Formula  Space group  Case  Theory  Absolute Seebeck coefficient S(T = 900 K) at doping level N = 1e+18 cm⁻³ [μV K⁻¹]  Absolute Seebeck coefficient S(T = 900 K) at doping level N = 1e+19 cm⁻³ [μV K⁻¹]  Absolute Seebeck coefficient S(T = 900 K) at doping level N = 1e+20 cm⁻³ [μV K⁻¹]
cadmium(II) hydroxide  Cm  n-type conduction  r2SCAN + spin-orbit coupling  -495  -300  -126